Task: estimate the TASK result for Si on C's site near the interface of SiO2 on 4H-SiC(11-20) (3.7 Å into the 4H-SiC from interface 2, at a site bonded to 4 Si) (remark: one site in one model; shallow levels aren't counted; includes a wider rearrangement of the stack; its depth differs with its charge).
Answer: favored charge state with the Fermi energy at the 4H-SiC VBM 4 e and q at E_F = E_CBM (4H-SiC) 0.00 e